DFT results

crystal, space group, system, functional, arsenic-75 quadrupolar coupling constant CQ [MHz], Voronoi spin population of the atom [electrons]
zinc-blende GaAs, F-43m, "interstitial Ti, charge +1, spin 3/2, about Td symmetry, nucleus: As with 4 Ga at 2.39 to 2.46 Å, 5.02 Å from the atom with the most spin, mean of 4 alike", r2SCAN on HSE06 geometries, 35.4, -0.004